formula  case  functional  remark  result
a-InGaZnO (In:Ga:Zn = 3:2:1)  O atom (neighbours Ga at 1.89 Å (which has 4 O), Ga at 1.90 Å (3 O), In at 2.14 Å (5 O), In at 2.45 Å (6 O); 2.51 Å from the defect) at an O vacancy holding one H (charge +1; as H on metal; the missing O was bonded to 2 In and 2 Ga; nearest metals Ga at 1.8 Å, Ga at 2.1 Å, In at 2.5 Å, In at 2.6 Å and In at 3.6 Å)  r2SCAN  not checked against measurements; a learned potential made the glass; without the cell's charged background, about 0.2 eV higher per unit of positive charge; with the core hole its sign may differ  initial-state oxygen 1s core-electron binding energy minus its mean value in the film without defects 0.70 eV; O 1s binding energy shift without final-state effects, relative to the same atom in the absence of the defect 0.34 eV
first transition state in the aqueous cleavage of the Ge-Si bond of Ge(OH)2-Si on an edge of a ten-atom cage cut from silicon and capped with H, as on a (100) face, with Si elsewhere (a cluster model of SiGe) by OH⁻  3 further explicit waters, etchant at 1 mol/L, associative path; at this point: Ge-O forms  B3LYP-D4/C-PCM  -  Ge(central)–Si(leaving) bond length 2.400 Å; magnitude of the imaginary vibrational frequency 87 1/cm; Ge-O distance (forming bond) 2.934 Å; forming bond–leaving group bond angle 86 deg